melt-quenched amorphous (HfO2)0.416(La2O3)0.195(SiO2)0.286(Al2O3)0.104 | r2SCAN+rVV10 (remark: a learned potential made the glass) | density 6.04 g/cm³